Calculated properties

crystal & system & theory & remark & result \\
\hline
TiO$_{2}$:Zr (rutile, 1 Zr_Ti in 8 f.u.) & epitaxial (110) film fully strained on SnO$_{2}$, monoclinic Cm phase & DFT-LDA & not checked against measurements; functionals give different space groups; for one orientation of the dopants & theoretical band gap E$_{g}$ 2.21 eV \\
polar orthorhombic Hf$_{0.5}$Zr$_{0.5}$O$_{2}$ (space group 29) with cation-site Ca at 3.12% and compensating O vacancies on 1.56% of the O sublattice & epitaxially strained to the (111) plane of the polar phase at -1% biaxial strain, in its own lowest-energy orientation, single Zr$_{16}$Hf$_{15}$CaO$_{63}$ SQS & DFT-LDA & not checked against measurements & theoretical band gap E$_{g}$ (counting any defect levels) 3.55 eV \\
antipolar orthorhombic (Pbca) ZrO2 with Co on 6.25% of the cation sites and compensating vacancies on 3.12% of the O sites & stress-free, one quasi-random Zr30Co2O62 cell & HSE06 on r2SCAN+rVV10 geometries & not checked against measurements & theoretical band gap E$_{g}$ (counting any defect levels) 4.24 eV \\
Hf$_{0.5}$Zr$_{0.5}$O$_{2}$ + 6.25 at.% Ce (cation basis), orthorhombic Pbca, antipolar & epitaxially strained to the (001) plane of the polar phase at 0% biaxial strain, in its own lowest-energy orientation, single Hf$_{15}$Zr$_{15}$Ce$_{2}$O$_{64}$ SQS & HSE06 on r2SCAN+rVV10 geometries & not checked against measurements & theoretical band gap E$_{g}$ (counting any defect levels) 4.15 eV \\